Pd₉AuIn₂ (space group P4/mmm, No. 123) by DFT (r2SCAN) -> unscreened Drude plasma energy 4.03 eV, lowest of the three principal unscreened plasma energies 3.86 eV, −ε1/ε2 at 633 nm 0.54, solar energy absorption of an opaque layer 33 %, luminous transmittance T_lum for a 10 nm thin film 28 %, hyperbolic window width 0.00 eV
La₂Ir₃AuSb₄ (space group P4̄m2, No. 115) by DFT (r2SCAN) -> avg. Im ε_inter for λ from 800 to 2500 nm 24
Sr2Pt4In3Bi (space group P-4m2) by DFT (r2SCAN) -> average partial charge on strontium by Bader partitioning 1.47 e, average partial charge on platinum by Bader partitioning -1.21 e, average partial charge on indium by Bader partitioning 0.55 e, average partial charge on bismuth by Bader partitioning 0.27 e
Zn3In2O6 (space group P1) by r2SCAN+SOC -> valence-band spin splitting Δv 0.00 meV, coefficient α of the SOC-induced valence-band spin splitting 0.05 eV Å, conduction-band spin splitting 0.00 meV
Ca₂RhO₃ (space group Immm, No. 71) by DFT (r2SCAN) -> nearest-neighbour Rh–O distance 1.90 Å, nearest-neighbour Ca–O distance 2.27 Å
Ba₃InCmS₆ (space group R3̄c, No. 167) by r2SCAN+rVV10 shifted to the HSE06 gap -> ordinary refractive index at 589 nm 2.43, refractive index nc at 589 nm 2.54
Rb2MoF6 (space group P-3m1) by r2SCAN+U -> average partial charge on rubidium by Bader partitioning 0.92 e, average partial charge on molybdenum by Bader partitioning 2.61 e, average partial charge on fluorine by Bader partitioning -0.74 e
Tl₂BaThSe₄ (space group P2/m, No. 10) by r2SCAN+rVV10 shifted to the HSE06 gap -> calculated energy difference ΔE (absorption onset minus band gap) 0.57 eV, absorption threshold for vertical transitions at α = 10 μm⁻¹ 3.20 eV, α_direct at λ = 589 nm 0.17 per μm, limiting efficiency of a 0.5-micrometre-thick solar cell based on the direct absorption spectrum 12.0 %